{"compound": "Cs2AgMnS4", "space_group": "I-4", "method": "DFT-PBE", "formation energy [eV per atom]": -0.7}
{"compound": "Pd5SnSi", "space_group": "#123", "method": "DFT (r2SCAN)", "formation energy [eV per atom]": -0.6}
{"compound": "FeCr2Br6", "space_group": "Pnnm", "method": "r2SCAN+U+rVV10", "formation energy [eV per atom]": -0.9}
{"compound": "KAgSe", "space_group": "P4/nmm", "method": "vdW-DF-cx", "formation energy [eV per atom]": -0.7}